| formula | symmetry | theory | remark | result |
|---|---|---|---|---|
| Ba3SrCaO(O2)4(001) | P4/nmm, #129 | HSE06, as a correction to r2SCAN | - | electron affinity by HSE06 1.47 eV |
| Ir3Cu3Ga8(211) | Pm-3m, #221 | r2SCAN meta-GGA | perhaps lowered by a distortion | surface energy 0.90 J/m² |
| NH4In4I5 | P-4 | r2SCAN meta-GGA | - | density 4.71 g/cm³; energy above competing phases 35 meV/atom; cohesive energy 2.63 eV/atom |
| Ti2CoSi2 | C2/m, #12 | r2SCAN meta-GGA | - | formation energy -0.75 eV per atom |